Simulation summary

HSE run on interstitial H near the interface of Si3N4 on Si(111), 0.9 Å into the amorphous Si3N4 from interface 1, bonded to 1 N at charge +1, bonded to 1 N at charge -1 (remark: one site in one model; one charge is only metastable; the H stays a proton, with its electrons on the stack's own atoms; this method missed its lab check; includes rebonding) finished: 1D configuration coordinate offset ΔQ, charge states +1/-1 = 15.0 amu^½ Å
r²SCAN run on amorphous oxide with a metal composition of In:Ga:Zn = 1:1:4, O atom (neighbours Ga at 1.91 Å (which has 4 O), Ga at 1.94 Å (4 O), Zn at 2.04 Å (4 O), In at 2.28 Å (5 O); 3.13 Å from the defect) at an O vacancy holding one H (charge +1; as H on metal; the missing O was bonded to 2 In and 2 Zn; nearest metals In at 1.9 Å, Zn at 2.0 Å, Zn at 2.2 Å, In at 3.0 Å and Ga at 3.0 Å) (remark: not checked against measurements; a learned potential made the glass; without the cell's charged background, about 0.2 eV higher per unit of positive charge; with the core hole its sign may differ) finished: O 1s binding energy shift without final-state effects, relative to the O average in the defect-free film = 0.78 eV, change in the atom's initial-state O 1s binding energy on introducing the defect = 0.91 eV
ωB97X-D3(BJ) run on reactant complex of the gas-phase oxidative addition Rh(C2H4)Cp + PH3 → RhH(C2H4)(PH2)Cp, in the singlet electronic state finished: P–H distance (bond broken in the reaction) = 1.41 Å, Mayer bond order of the reaction's scissile P–H bond = 0.94, rhodium–phosphorus distance for the bond that the reaction forms = 2.19 Å, Rh–P Mayer BO (bond made in the reaction) = 0.88, rhodium–hydrogen distance for the bond that the reaction forms = 3.10 Å, Rh–H Mayer BO (bond made in the reaction) = 0.00
r2SCAN on r2SCAN+rVV10 geometries run on SiO2(101) (α-cristobalite, 4.9 F nm⁻²), surface O atom (bonded to 2 Si, and to Zr of the adsorbate; 1.3 Å below the adsorbate-free surface's top heavy atom) beside reacted Zr(NMe2)4 (split into C6H18FN3Zr (with F from the slab, on O and Si) and C2H6N (on Si)), surface coverage 0.61 nm⁻² (remark: other products may be lower) finished: Bader charge on O in the ground state = -1.61 e, QTAIM charge of O in the presence of the core hole, including the hole's charge = -0.92 e